Within HSE, Mg5PdCu4 (space group P4/mmm) is found to have a computed electronic band gap of 0.00 eV.

Within OFR2, W2Ru3Ir3 (space group Pm) is found to have a DOS within ~0.4 eV of E_F of 0.548 states/eV per atom.

Within r²SCAN, the point defect Pb_Al (site 3 of 4) in ScHf3Al8 (space group P3m1) (1 in 24) is found to have a DOS within ~0.4 eV of E_F of 0.367 states/eV per atom.

NiAgCu4 (space group P-3m1) was studied in MACE-MPA-0 (machine-learned potential), where its C44 equals 38.45 GPa, its ν_VRH equals 0.341, its longitudinal wave velocity of the polycrystalline aggregate equals 4.580 km/s, its isotropic aggregate V_S equals 2.250 km/s and its θ_D from the mean sound velocity equals 320.3 K.

Within WC, the (100) surface of Ca2MgS3 (space group Immm) (11.6 Å film) is found to have an electron affinity χ of 2.51 eV.

The (110) surface of KLiMgO2 (space group C2/m) (9.5 Å film) was studied in DFT-LDA, where its computed electronic band gap equals 1.93 eV.

SnSbO2Cl (space group Cmcm) was studied in DFT-LDA (remark: doubtful: it includes the strain energy of another functional's geometry), where its ΔH_f equals -1.50 eV atom⁻¹.

Within r2SCAN+D3(BJ), a sheet of NbCoTe2 (space group P3m1) (1 layer) (remark: doubtful) is found to have an ionization potential of 4.93 eV.